First-principles data

| crystal | symmetry | system | method | remark | result |
|---|---|---|---|---|---|
| Ta4Au | I4/m | - | SevenNet-0 (machine-learned potential) | doubtful: it relaxed to a cell whose proportions differ from the given one's by over 8% | lowest Γ-point phonon frequency excluding acoustic modes (imaginary reported as negative) 79.38 cm⁻¹ |
| Ge$_2$Zn$_2$S$_3$Te | Cm, monoclinic | using the Ge$_2$Sn$_2$S$_3$Te cell parameters | optB88-vdW | - | computed minimum direct band gap 0.930 eV |